Simulation summary

P at the Σ13 (320)[001] symmetric tilt grain boundary in fcc Cu, 1.45 solute atoms per nm² / RPBE (remark: the same calculation in r2SCAN missed its lab check) / segregation energy from its most stable site in bulk Cu (negative if bound) (most stable site) -0.73 eV